## anatase titanium dioxide, Al dopant on a Ti site adjacent to a N dopant on an O site, charge +1, spin 1/2, about Cs symmetry, nucleus: N with 1 O at 1.33 Å, 1 Al at 1.88 Å and 1 Ti at 1.95 Å, part of the defect and with the most spin
r2SCAN on HSE06 geometries results
remark: in a test radical the isotropic part was over 25% off the all-electron value
a_iso(¹⁴N): 43.8 MHz
axial part b of the ¹⁴N hyperfine interaction (A∥ = a_iso + 2b): 34.2 MHz

## hexagonal gallium nitride, Ca dopant on a Ga site, charge 0, spin 1/2, about Cs symmetry, nucleus: N with 4 Ga at 1.93 to 1.96 Å, 2.89 Å from the atom with the most spin, mean of 2 alike
HSE06 results
a_iso(¹⁴N): 3.99 MHz
axial part b of the ¹⁴N hyperfine interaction (A∥ = a_iso + 2b): 3.36 MHz
quadrupolar coupling constant CQ for nitrogen-14: 0.26 MHz
EFG asymmetry parameter η: 0.41
Voronoi spin population of the atom: 0.059 electrons
PAW-sphere s spin population of the atom: 0.002 electrons

## BN (F-43m), S on N's site next to interstitial H, charge +1, spin 1/2, about Cs symmetry, nucleus: N with 4 B at 1.52 to 1.58 Å, 3.92 Å from the atom with the most spin
r2SCAN on HSE06 geometries results
remark: this charge is never the stable one; in a test radical the isotropic part was over 25% off the all-electron value
a_iso(¹⁴N): 9.01 MHz
axial part b of the ¹⁴N hyperfine interaction (A∥ = a_iso + 2b): 0.72 MHz

## MgO (Fm-3m), B on Mg's site next to N on O's site, charge +1, spin 1/2, about Cs symmetry, nucleus: N with 1 B at 1.44 Å and 5 Mg at 2.23 to 2.50 Å, part of the defect and with the most spin
DD-PBE0 on HSE06 geometries results
remark: this charge is never the stable one
a_iso(¹⁴N): 20.7 MHz
axial part b of the ¹⁴N hyperfine interaction (A∥ = a_iso + 2b): 37.5 MHz
quadrupolar coupling constant CQ for nitrogen-14: 5.59 MHz
Voronoi spin population of the atom: 0.784 electrons

## wurtzite AlN (P63mc), Li on Al's site next to Sc on Al's site, charge -1, spin 1/2, about Cs symmetry, nucleus: N with 2 Al at 1.85 Å, 1 Sc at 2.05 Å and 1 Li at 2.29 Å, with the most spin
HSE06 results
a_iso(¹⁴N): 20.6 MHz
axial part b of the ¹⁴N hyperfine interaction (A∥ = a_iso + 2b): 33.1 MHz
quadrupolar coupling constant CQ for nitrogen-14: 5.77 MHz
EFG asymmetry parameter η: 0.26
Voronoi spin population of the atom: 0.719 electrons
PAW-sphere s spin population of the atom: 0.016 electrons

## β-silicon nitride, C dopant on a N site adjacent to a Si-on-N antisite, charge -1, spin 1/2, on the N site with 3 Si at a mean 1.73 Å and the N site with 3 Si at a mean 1.73 Å, about C1 symmetry, nucleus: N with 3 Si at 1.71 to 1.75 Å, 1.75 Å from the atom with the most spin
r2SCAN on HSE06 geometries results
remark: this charge is never the stable one; in a test radical the isotropic part was over 25% off the all-electron value
a_iso(¹⁴N): 45.9 MHz
axial part b of the ¹⁴N hyperfine interaction (A∥ = a_iso + 2b): 2.05 MHz

## HfZrO₄ (HZO) (#7), La dopant on a Hf site adjacent to a N dopant on an O site, polar orthorhombic phase, Hf and Zr in alternate (001) planes, charge +1, spin 1/2, on the O site with 2 Hf and 2 Zr at a mean 2.19 Å, about C1 symmetry, nucleus: N with 1 O at 1.36 Å, 1 Hf at 2.15 Å, 1 Zr at 2.15 Å and 1 La at 2.64 Å, part of the defect and with the most spin
PBEsol on HSE06 geometries results
remark: this charge is never the stable one
a_iso(¹⁴N): 14.0 MHz
axial part b of the ¹⁴N hyperfine interaction (A∥ = a_iso + 2b): 30.5 MHz
quadrupolar coupling constant CQ for nitrogen-14: -5.73 MHz
Voronoi spin population of the atom: 0.587 electrons

## tetragonal rutile tin dioxide, N dopant on an O site adjacent to a Sb dopant on a Sn site, charge +1, spin 1/2, about Cs symmetry, nucleus: N with 1 Sb at 2.07 Å and 2 Sn at 2.14 Å, part of the defect and with the most spin
PBEsol on HSE06 geometries results
a_iso(¹⁴N): 23.0 MHz
axial part b of the ¹⁴N hyperfine interaction (A∥ = a_iso + 2b): 36.8 MHz
quadrupolar coupling constant CQ for nitrogen-14: 3.09 MHz
Voronoi spin population of the atom: 0.828 electrons